DFT results

formula & space group & case & method & result \\
\hline
Pt3Ge2 & P-3m1, no. 164 & - & DFT (PBEsol) & computed band gap 0.00 eV \\
HgZn3S4 & P-43m, no. 215 & - & HSE06 hybrid DFT & computed min. direct gap 2.43 eV; computed band gap with SOC 2.41 eV \\
SiO2S & R-3m, no. 166 & - & r2SCAN meta-GGA & mean atomic volume 15.2 A^3/atom \\
Mn4B6O13 & I-43m, no. 217 & temperature: 300 & Boltzmann equation in r²SCAN+U & mean phonon Γ/ω at 300 K (r2SCAN+U BTE) 1.03 % \\